Compound  Space group  Case  Theory  Remark  Result
MgHfSi2O7  C2  -  PBE  -  bulk modulus B0 141 GPa
cubic ZnFe5O8  F-43m  ε_[110] = -2.4%, uniaxial  PBE  -  spin polarisation of the electronic states near the Fermi level -39.17 %; maximum site-projected spin moment 3.821 Bohr magnetons; elastic strain energy 3.346 meV per atom; uniaxial stress σ (positive in tension) -3.968 GPa
orthorhombic PtRu2Pd3Si3  Amm2  biaxial ε∥ = +1%, (001) plane  LDA  -  electronic density of states near the Fermi level (within about 0.2 eV) 0.544 states/eV per atom
tetragonal Bi4As  I4/mmm  -  MACE-MPA-0 (machine-learned potential)  doubtful: it relaxed to a cell whose proportions differ from the given one's by over 8%  bulk modulus B0 40 GPa
trigonal Al2InP3  P3m1  +3.6% shear, axes [0001] and [1-100]  HSE06  -  calculated lowest direct band-gap energy E_dir 2.521 eV
tetragonal NbTiSr2O6  I4/m  ε_[100] = +2%, uniaxial  MACE-MPA-0 (machine-learned potential)  -  elastic strain energy 3.255 meV per atom; uniaxial stress σ (positive in tension) 4.010 GPa
rhombohedral Tl4C3  R-3m  -  MS2  doubtful: it includes the strain energy of another functional's geometry  ΔEf 1.61 eV atom⁻¹
trigonal Mn2MgTe3  P-3m1  constrained to the CdMn2Te3 lattice  PBE  -  net magnetization 0.00 μB/atom